When LaRu2SiAs (I4mm) is calculated with optB88-vdW, the density of states within about 0.4 eV of the Fermi level is 0.443 states/eV per atom.

We ran PBEsol on tellurium replacing phosphorus (Te_P) in trigonal In4N2PAs (P3m1) (on 1 of 4 sublattice sites) and found that its density of states within about 0.4 eV of the Fermi level is 0.126 states/eV per atom.